| Compound | Case | Method | Remark | ε_vert(0 → +1) − E_VBM(monolayer MoS2) [eV] | Reorganisation energy released in charge state +1 after vertical charge transition from 0 [eV] | Configuration coordinate displacement ΔQ for the +1/0 transition [amu^½ Å] |
|---|---|---|---|---|---|---|
| O vacancy near the interface of amorphous HfO2 on monolayer MoS2 | layer: amorphous HfO2, distance from interface 2: 5.0 Å, bonded atoms: 3 Hf | HSE06+D3(BJ) | one site in one model; one charge is only metastable; this method missed its lab check | 1.80 | 0.99 | 4.3 |